Computed values

β-phase Si₃N₄(0001) covered by 6.0 OH and 6.0 NH per nm², reaction O-[C4H12NSi]* + Hf(NMe2)4 → O-Hf(NMe2)3* + [C4H12NSi]NMe2 (Hf(NMe2)4 = tetrakis(dimethylamido)hafnium) at a full inhibitor layer of bis(dimethylamino)dimethylsilane (bound by SiMe2(NMe2)2 + H* → SiC4H12N* + C2H7N; 2.0 per nm²), 1.50 nm² cell by optB88-vdW//r²SCAN+rVV10 (remark: not checked against measurements; from a constrained structure, not a true saddle; the slab has a lower form) → apparent activation energy relative to the separated reactants 2.90 eV, activation energy from the adsorbed state 3.70 eV
amorphous SiO₂ surface at a coverage of 4.1 OH per nm², Ru atom (in a molecule with no bond to the surface; bonded to 10 C) of intact adsorbed RuCp2, coverage 0.69 per nm² by r²SCAN+rVV10 (remark: one small patch, and a learned potential made the glass; the surface is metastable, as it has a lower form) → Ru-C bond length (min) 2.18 Å, largest bond length d(Ru–C) 2.20 Å, height z (z = 0 at the top heavy atom of the adsorbate-free surface) 1.3 Å
Ru monomer on a pseudomorphic Co monolayer supported on Ru(0001) by transition-state theory on RPBE with PBEsol's prefactor (remark: not checked against measurements; the adatom is metastable, as it's lower once it enters or rearranges the surface; it's partly embedded in the top layer; the program warned about an electronic state; functionals disagree on its spin; the added element's arrangement is assumed) → hop frequency per pathway in the easiest direction at 25 °C 9e+10 s⁻¹, hop frequency per pathway in the easiest direction at 100 °C 2.1e+11 s⁻¹
a shorted capacitor of polar (Pca21) Hf0.5Zr0.5O2 (001) between Mo(110) electrodes, 8 cation planes thick, ordered alloy, bcc Mo strained to fit the film, abrupt single-domain model, polarization counted from cubic fluorite, polarized from bottom to top, with one O moved from the film's outermost layer into the electrode at the bottom interface, one per 79 Å², neutral cell by PBEsol on r²SCAN+rVV10 geometries (remark: not checked against measurements; the moved atom left the layer that it was put in; an unfinished lab check has two electrodes in the wrong order) → E(O moved into electrode) − E(O on its original site) 2.22 eV
a Si dangling bond (backed by two C and one N) near the interface of nitrided SiO2 on 4H-SiC(11-20), 0.6 Å into the 4H-SiC from interface 2, total charge -1, reaction: Si-H + H in a bond of the channel → bare Si + H2 by HISS (remark: one path at one site in one model; the bonds that change differ from those named; the same calculation in HSE06 missed its lab check) → ΔE‡ (forward) 1.73 eV, activation energy for the reverse reaction, E_a,r 0.65 eV, reaction energy ΔE_r (E_FS − E_IS) 1.08 eV
amorphous phase of InGaZnO₄ (3 K/ps quench), O atom (bonded to 1 In, 1 Ga and 2 Zn; 3.12 Å from the defect) at interstitial H (charge -1; as H on metal; nearest metals Zn at 1.6 Å, Zn at 1.8 Å, Ga at 2.8 Å, Ga at 3.0 Å and In at 3.1 Å) by r2SCAN (remark: not checked against measurements; a learned potential made the glass; usually not the lowest form at this charge; without the cell's charged background, about 0.2 eV higher per unit of positive charge; with the core hole its sign may differ) → initial-state contribution to the O 1s binding energy shift from the average over O atoms in the defect-free film 0.53 eV, initial-state contribution to the O 1s binding energy shift, referenced to the same atom with no defect present 0.23 eV
monoclinic HfO₂ (P2₁/c), complex formed by nitrogen on the oxygen site and the hydrogen interstitial (N(O)–Hᵢ), charge 0, at a 3-fold site of O, C1 symmetry, atom: the defect's N, with 1 H, 3 Hf and 2 O as neighbours by r2SCAN → largest eigenvalue of the on-site force-constant matrix (all other atoms held fixed) 42.1 eV/Å², self-force constant along the middle principal axis with the rest of the lattice frozen 28.0 eV/Å², smallest eigenvalue of the on-site force-constant matrix with all other atoms held fixed 15.2 eV/Å²
gas-phase dissociative electron attachment e⁻ + SnH2(iPr) → SnH2 + iPr⁻ by PBE0-D3(BJ)//ωB97X-D3(BJ) (remark: not checked against measurements) → thermodynamic threshold energy at 0 K 1.80 eV
reaction N₂H₄* + Cl* → NH₂NH* + HCl* on the Mo(110) surface by harmonic transition-state theory on optB88-vdW//rev-vdW-DF2 (remark: the same calculation in rev-vdW-DF2 missed its lab check on barriers; only an estimate, as no saddle converged) → log10 of the forward rate coefficient in s⁻¹ per surface site at 200 °C, for unit coverages of the reactants -6.1, log10 of the forward rate coefficient in s⁻¹ per surface site at 300 °C, for unit coverages of the reactants -2.5, log10 of the forward rate coefficient in s⁻¹ per surface site at 400 °C, for unit coverages of the reactants 0.0, lg(k_rev/s⁻¹) at 300 °C, site-normalised, unit coverages 5.8
Pca2_1 ZrO₂:Mo with 12.5% Mo and 6.25% charge-compensating vacancies, both on the cation sublattice, stress-free, one quasi-random Zr26Mo4O64 cell, uniform polarization reversal with oxygen crossing the cation planes, through Pbcm by PBEsol (remark: not checked against measurements) → ΔE_sw (switching barrier) 134.2 meV per formula unit, E_reversed − E_initial (dopants fixed in place) -5.4 meV per formula unit, spontaneous polarisation along c, taken as half the switched charge 82.8 μC cm⁻²
clean (111) surface of copper, reaction Hf(OtBu)4 → C16H35HfO4* + H* (by C-H scission; Hf(OtBu)4 = tetrakis(tert-butoxo)hafnium) at a full inhibitor layer of acetylacetone (enol) (bound by Hacac → C5H7O2* + ½ H2; 2.7 per nm²), less one molecule per cell,, 1.48 nm² cell by r²SCAN+rVV10 (remark: the inhibitors move aside, over an unknown barrier) → net Bader charge of the reacting Cu atom at the TS 0.17 e, net Bader charge of the reacting C atom at the TS -0.19 e, net Bader charge of the reacting H atom at the TS -0.12 e
Sc-doped, O-deficient tetragonal HfO₂ (P42/nmc) with Sc on 6.25% of cation sites and compensating vacancies on 1.56% of O sites, clamped to the polar phase's (111) plane at -3% biaxial strain, in its own lowest orientation, one quasi-random Hf30Sc2O63 cell by HSE06 on r²SCAN+rVV10 geometries (remark: not checked against measurements; the tetragonal cell is distorted, and is tetragonal only on average) → theoretical band-gap energy (counting any defect levels) 5.52 eV
Li2Pd3B (P4332), r2SCAN structure by HSE06 + Boltzmann transport with a constant mean free path (remark: the same calculation in r2SCAN missed its lab check) → 1/(e·abs(mean R_H)) at 295 K 0.882 ×10²² cm⁻³, Hall mobility per nanometre of carrier mean free path (T = 295 K) 2.97 cm²/Vs
cerium-doped Hf₀.₂₅Zr₀.₇₅O₂ in the polar Pca2_1 phase, Ce on 3.12% of cation sites, stress-free, one quasi-random Zr24Hf7CeO64 cell, uniform polarization reversal with the polar and spacer layers swapping roles by HSE06 on r²SCAN+rVV10 geometries (remark: not checked against measurements; may be too low, as this method's own top may lie elsewhere; another path to the same state is lower) → ΔE_sw (switching barrier) 47.2 meV per formula unit
antipolar Pbca-ZrO₂ with 6.25% of the host cations replaced by boron and 1.56% of the oxygen sites left vacant to compensate, stress-free, one quasi-random Zr30B2O63 cell by LDA (remark: not checked against measurements) → theoretical band-gap energy (counting any defect levels) 3.45 eV
bare W(100), one impact of a neutral 15 eV He atom, incident along the normal, on a line that passes 1.63 Å from W at the top and 1.06 Å from W 1.5 Å below the top, slab at 0 K by r²SCAN molecular dynamics (remark: one trajectory, not a mean) → kinetic energy of the retained atoms at the end of the 240 fs run 3.72 eV, ΔE_pot at end of run (240 fs) 3.53 eV, energy dissipated by the damping representing the surrounding solid by the end of the 240 fs run 1.84 eV
WC (P-6m2), WC-type structure, in tension along [2-1-10], other stresses relaxed by r2SCAN → strain energy at 1% tensile strain 2.0 meV/atom, strain energy at 2.5% tensile strain 12.2 meV/atom, strain energy at 5% tensile strain 46.1 meV/atom, strain energy at 7.5% tensile strain 97.7 meV/atom, strain energy at 10% tensile strain 164.4 meV/atom, strain energy at 12.5% tensile strain 242.6 meV/atom
a-TiO₂ with a surface OH coverage of 4.1 per nm², reaction O-H* + HfCl4 → O-HfCl3* + HCl at a full inhibitor layer of butanethiol (bound by BuSH + OH* → C4H9S* + H2O; 2.7 per nm²), less one molecule per cell,, 1.46 nm² cell, gas at 10 Pa by transition-state theory on HSE06-D3(BJ)//r²SCAN+rVV10 (remark: not checked against measurements; an unconfirmed saddle; one patch of a glass that a learned potential made; the separated products may be too high; with estimated vibrations) → common logarithm of the net per-site reaction rate in s⁻¹ at 150 °C, competition from other reactions ignored -1.5
fluorinated β-Ga2O3(010), with 11.6 F per nm², ligand transfer F* + AlCl(CH3)2 → Cl* + AlF(CH3)2, which hands Cl to a top Ga atom (originally bonded to 3 F and 2 O; already with 1 Cl in place of as many F), 1.37 nm² cell by r²SCAN+rVV10 (remark: not checked against measurements; other bonds change too; the surface is metastable, as it has a lower form) → energy of the adsorbed products relative to the separated reactants, before desorption -2.00 eV
hydroxylated m-ZrO₂(1̄11), bridging OH coverage 4.5 nm⁻², reaction C5H7O2* + H2 → Hacac + H* at a full inhibitor layer of acetylacetone (enol) (bound by Hacac + OH* → C5H7O2* + H2O; 3.0 per nm²), 1.33 nm² cell by r²SCAN+rVV10 (remark: this method missed its lab check on layers' densities and losses) → activation energy from the adsorbed state 2.27 eV, apparent activation energy relative to the separated reactants 2.19 eV, energy of the adsorbed products relative to the separated reactants 1.94 eV, net reaction energy with reactants and products at infinite separation 2.74 eV, desorption energy of the gaseous by-product 0.80 eV
gas-phase dissociative electron attachment e⁻ + WCl5(NCMe) → WCl4(NCMe)⁻ + Cl, NCMe: acetonitrile by ωB97M-V//ωB97X-D3(BJ) (remark: not checked against measurements) → thermodynamic threshold energy at 0 K 0.54 eV
rutile GeO₂ (P4₂/mnm), tungsten interstitial (Wᵢ), in the growth that favours it most, with chemical potentials relative to the elements of -1.15 eV for W by r²SCAN with HSE06 band edges (remark: a lower state may be missing; not checked against measurements) → E_form at the VBM (q = +2) 1.99 eV
C on O's site in a stack of amorphous SiO2 between Mo(110) electrodes with 1.8 more O per nm², 1.4 Å from the electrode's outer plane at interface 1, at a site bonded to 2 Mo + 1 Si, 8.9×10¹³ per cm² by r2SCAN (remark: one site in one model; includes a wider rearrangement of the stack; only its sign was checked against measurements) → shift of the metal/oxide barrier for electrons (positive toward higher effective work function) 0.09 eV
the gas-phase dissociative ionization e⁻ + [GaI3]2 → GaI3⁺ + GaI3 + 2 e⁻ by r²SCAN-D4//ωB97X-D3(BJ) (remark: not checked against measurements) → thermodynamic threshold energy at 0 K 9.89 eV